Task: estimate the PBEsol result for Cr2In [I4/mmm].
Answer: elastic Debye temperature 442.4 K

Task: estimate the AM05 result for Al2InGaAsSb3 [Amm2].
Answer: elastic Debye temperature 255.3 K

Task: estimate the PBEsol result for LiZn₂GaO₄ [I-42m, No. 121].
Answer: elastic Debye temperature 430.9 K

Task: estimate the PET-OMat-S (machine-learned potential) result for In₂Al₂PSb₃ [Pmm2, No. 25].
Answer: elastic Debye temperature 245.7 K

Q: What does PBEsol give for Hf₄NbVC₆ [C2/m, No. 12]?
A: The elastic Debye temperature is 614.2 K.

Task: estimate the PBEsol result for Mg₂HgZn₃Se₆ [P3m1, No. 156].
Answer: elastic Debye temperature 222.7 K

Q: What does PBE0-1/3 give for BaB₂ZrS₃O₃ [P1, No. 1]?
A: The elastic Debye temperature is 354.9 K.

Q: What does PBEsol give for Pb3MoO6 [R-3]?
A: The elastic Debye temperature is 188.2 K.

Task: estimate the PBEsol result for V₄Mo₂N₃ [C2, No. 5].
Answer: elastic Debye temperature 659.5 K

Task: estimate the LDA result for NaLiSeO₄ [I-4, No. 82] (remark: doubtful: it relaxed to a cell whose proportions differ from the given one's by over 8%).
Answer: elastic Debye temperature 189.7 K

Q: What does PET-OMat-S (machine-learned potential) give for In₃GaAsSb₃ [Pm, No. 6]?
A: The elastic Debye temperature is 199.6 K.

Task: estimate the PET-OMAD-S (machine-learned potential) result for GaAl₂As₃ [C222, No. 21].
Answer: elastic Debye temperature 344.3 K

Task: estimate the HSE06 result for TiNbGaAl [Pmmm, No. 47].
Answer: elastic Debye temperature 454.9 K

Task: estimate the HSE06 result for Hf₂GaC [R-3m, No. 166].
Answer: elastic Debye temperature 390.4 K

Q: What does HSE06 give for Ta3Ir4Cu [Pmmm]?
A: The elastic Debye temperature is 311.3 K.

Q: What does PBEsol give for Pt2CuAl [I4/mmm]?
A: The elastic Debye temperature is 330.7 K.

Q: What does PBEsol give for K₂AlH₅ [P4/mmm, No. 123]?
A: The elastic Debye temperature is 432.6 K.

Q: What does PBEsol give for Mg₂HfTaN₄ [P2/m, No. 10]?
A: The elastic Debye temperature is 612.3 K.

Task: estimate the PBEsol result for Sc₂Ni₂Pb [Immm, No. 71].
Answer: elastic Debye temperature 231.4 K

Q: What does SG4 give for MgHgS₂ [C2/m, No. 12]?
A: The elastic Debye temperature is 200.7 K.

Task: estimate the PBEsol result for BeZn2HgTe4 [P-42m].
Answer: elastic Debye temperature 209.3 K

Q: What does PBEsol give for In₂GaN₂As [P3m1, No. 156]?
A: The elastic Debye temperature is 317.6 K.

Q: What does PBEsol give for Zn5OSe4 [I-4m2]?
A: The elastic Debye temperature is 282.4 K.

Task: estimate the PBEsol result for Na₂MgZnSTe₂ [Cm, No. 8].
Answer: elastic Debye temperature 178.7 K

Q: What does PBEsol give for Ta₂VN₃ [Cm, No. 8]?
A: The elastic Debye temperature is 680.2 K.

Q: What does PBEsol give for Ti₆Mn₃Al₂Tl [Cmmm, No. 65]?
A: The elastic Debye temperature is 424.9 K.

Q: What does PBEsol give for TaW2MoN4 [Pmm2]?
A: The elastic Debye temperature is 572.6 K.

Task: estimate the PBEsol result for TaTiRu3 [Cmcm].
Answer: elastic Debye temperature 399.4 K

Q: What does PBEsol give for In2PSb [R3m]?
A: The elastic Debye temperature is 226.4 K.

Q: What does HSE06 give for AgCuAl [P-6m2]?
A: The elastic Debye temperature is 348.1 K.

Q: What does PBEsol give for SnGeTiO6 [P312]?
A: The elastic Debye temperature is 639.8 K.

Q: What does HSE06 give for Cr2Sn [I4/mmm]?
A: The elastic Debye temperature is 477.9 K.